rev-vdW-DF2 gives CH<sub>2</sub>C on the Si-terminated (111) surface of NiSi<sub>2</sub> a d(C_ads–Si_surf), shortest of 1.95 Å, a d(C_ads–Ni_surf), shortest of 2.03 Å, a C-C bond length of the adsorbed species of 1.51 Å and a carbon–hydrogen bond length in the adsorbate of 1.10 Å.

rev-vdW-DF2 predicts that CH<sub>2</sub>CCHCCH<sub>2</sub> on the Ni/Si-terminated NiSi(010) surface (b < a < c setting) has a d(C_ads–Si_surf), shortest of 1.91 Å, a d(C_ads–Ni_surf), shortest of 2.08 Å and a d<sub>max</sub>(C-C) within the adsorbate of 1.51 Å.

rev-vdW-DF2 predicts that CH adsorbed on Si-terminated C49-TiSi2(021) (axes a < c < b) has a d(C_ads–Si_surf), shortest of 1.84 Å, a d(C_ads–Ti_surf), shortest of 2.41 Å and a carbon–hydrogen bond length in the adsorbate of 1.10 Å.

rev-vdW-DF2 gives CH adsorbed on the Si-precovered (16.2 nm⁻²), Co/Si-terminated (100) surface of CoSi (periodic surface cell of 1.17 square nanometres) (remark: the surface itself rearranges; the layer rearranges into a lower form than its reference; the layer is metastable) a d(C_ads–Si_surf), shortest of 1.89 Å and a carbon–hydrogen bond length in the adsorbate of 1.10 Å.

rev-vdW-DF2 predicts that CCHCHCHC adsorbate on Ru/Si-terminated RuSi(110) in the CsCl structure has a d(C_ads–Si_surf), shortest of 1.84 Å, a d(C_ads–Ru_surf), shortest of 2.08 Å, a d<sub>max</sub>(C-C) within the adsorbate of 1.47 Å and a longest intra-adsorbate C-H bond length of 1.10 Å.

rev-vdW-DF2 gives CH<sub>3</sub>CC on the Si-terminated (10-12) surface of TaSi<sub>2</sub> a d(C_ads–Si_surf), shortest of 1.87 Å, a d(C_ads–Ta_surf), shortest of 2.33 Å, a d<sub>max</sub>(C-C) within the adsorbate of 1.51 Å and a carbon–hydrogen bond length in the adsorbate of 1.10 Å.

rev-vdW-DF2 gives CH<sub>3</sub>CH on Si-terminated TiSi(210) (b < c < a setting) a d(C_ads–Si_surf), shortest of 1.89 Å, a d(C_ads–Ti_surf), shortest of 2.20 Å, a d(H_ads–Ti_surf), shortest of 2.04 Å, a longest intra-adsorbate C-H bond length of 1.15 Å and a C-C bond length of the adsorbed species of 1.51 Å.

rev-vdW-DF2 predicts that cyclo[CH2CH2CH2CH2CH2CH] adsorbed on Mo/Si-terminated tetragonal MoSi2(110) has a d(C_ads–Si_surf), shortest of 1.97 Å, a d(H_ads–Mo_surf), shortest of 2.13 Å and a d<sub>max</sub>(C-C) within the adsorbate of 1.54 Å.

rev-vdW-DF2 predicts that CH<sub>3</sub>CH adspecies on the Si-terminated (011) surface of IrSi (cell axes b < a < c) has a d(C_ads–Si_surf), shortest of 1.85 Å, a d(C_ads–Ir_surf), shortest of 2.20 Å, a carbon–hydrogen bond length in the adsorbate of 1.10 Å and a C-C bond length of the adsorbed species of 1.51 Å.

rev-vdW-DF2 gives EtCp adsorbed on Co/Si-terminated CoSi2(110) a d(C_ads–Si_surf), shortest of 2.12 Å, a d(C_ads–Co_surf), shortest of 2.29 Å and a d<sub>max</sub>(C-C) within the adsorbate of 1.53 Å.

rev-vdW-DF2 gives CH<sub>3</sub>CH<sub>2</sub>CH adspecies on the Si-terminated (011) surface of PtSi (cell axes b < a < c) a d(C_ads–Si_surf), shortest of 1.82 Å, a d(C_ads–Pt_surf), shortest of 2.44 Å, a longest intra-adsorbate C-H bond length of 1.11 Å and a d<sub>max</sub>(C-C) within the adsorbate of 1.53 Å.

r2SCAN+rVV10 predicts that HCOOH on clean Si(100)-p(2×2) with buckled dimers (intact molecule, surface coverage 0.85 nm^-2) (remark: at best metastable, as a reacted form is lower in r2SCAN+rVV10) has a length of the shortest adsorbate-to-surface C-Si bond of 2.00 Å, a length of the shortest adsorbate-to-surface O-Si bond of 1.68 Å, a largest Δr(C–O) upon adsorption of 0.273 Å, a largest Δr(C–H) upon adsorption of -0.006 Å and a largest Δr(O–H) upon adsorption of 0.000 Å.

rev-vdW-DF2 gives CH<sub>3</sub>CC on the Si-terminated (110) surface of Mo<sub>5</sub>Si<sub>3</sub> a d(C_ads–Si_surf), shortest of 1.82 Å, a d(C_ads–Mo_surf), shortest of 2.27 Å, a d<sub>max</sub>(C-C) within the adsorbate of 1.48 Å and a carbon–hydrogen bond length in the adsorbate of 1.10 Å.

rev-vdW-DF2 predicts that the CH<sub>2</sub> adsorbate on a Sc/Si-terminated ScSi(010) slab (bulk axes c < a < b) (remark: the program warned about an electronic state) has a d(C_ads–Si_surf), shortest of 1.95 Å, a d(C_ads–Sc_surf), shortest of 2.41 Å and a longest intra-adsorbate C-H bond length of 1.12 Å.

rev-vdW-DF2 predicts that the CH<sub>2</sub>CH<sub>2</sub>CH<sub>2</sub>CH<sub>2</sub>CH ring adsorbed on the Si-terminated (011) face of RhSi in the MnP structure (cell setting b < a < c) has a d(C_ads–Si_surf), shortest of 1.92 Å and a d<sub>max</sub>(C-C) within the adsorbate of 1.56 Å.

rev-vdW-DF2 predicts that SiC(ads) on Si-terminated WSi<sub>2</sub>(112), tetragonal phase (remark: the surface itself rearranges) has a d(C_ads–Si_surf), shortest of 1.83 Å, a d(C_ads–W_surf), shortest of 2.29 Å, a nearest-neighbor distance from adsorbate Si to surface Si of 2.44 Å, a d(Si_ads–W_surf), shortest of 2.74 Å and a carbon–silicon bond length in the adsorbate of 1.90 Å.

rev-vdW-DF2 gives CH<sub>3</sub>CCH on Ni-terminated delta-Ni<sub>2</sub>Si(100) (axes b < a < c) a d(C_ads–Si_surf), shortest of 1.99 Å, a d(C_ads–Ni_surf), shortest of 2.03 Å, a carbon–hydrogen bond length in the adsorbate of 1.10 Å and a d<sub>max</sub>(C-C) within the adsorbate of 1.51 Å.